Computed values

the Co(Me-amd)2/SiH₂Cl₂ thermal ALD process for CoSi on the Co/Si-terminated CoSi(100) surface (doses: 10 Pa for 2 s then 100 Pa for 10 s, with 5 s purges, Me-amd: N,N'-dimethylacetamidinate) was studied in a mean-field microkinetic model on optB88-vdW//rev-vdW-DF2 (worse than guessing on published processes) (remark: this model missed its lab check; growth from the precursor alone may be false; the precursor already loosens a ligand as it lands; the model has no sink for the precursor's carbon, so any that stays limits growth; some by-products' volatility is assumed; unlimited, CVD-like growth from an endless supply of gas, off the film's composition, with solid C favoured; the amount may depend on the film's assumed reach), where its net Co growth per cycle (200 °C) equals 5500 atoms/nm² and its net Si growth per cycle (200 °C) equals 11000 atoms/nm².